Simulation summary

formula  case  theory  remark  shortest bond from adsorbate Mo to surface Mo [Å]  shortest bond from adsorbate Mo to surface Al [Å]  shortest bond from adsorbate I to surface Mo [Å]  shortest bond from adsorbate O to surface Al [Å]  shortest bond from adsorbate O to surface Mo [Å]  longest Mo-I bond length within the adsorbate [Å]
MoO₂I₂ on the (321) surface of molybdenum precovered with 5.4 aluminum atoms per nm²  slab area 1.11 × 10⁻¹⁴ cm² per cell  rev-vdW-DF2  it may split as it lands  2.57  2.78  2.82  1.83  2.40  2.84